Computed values

## C6HCl6N (Pbcm)
r²SCAN+rVV10 results
electron effective mass: 4.80 electron masses

## Ag15ZnIn4 (P4/mmm)
r²SCAN results
resistivity times mean free path along worst axis: 12.0 ×10⁻¹⁶ Ω m²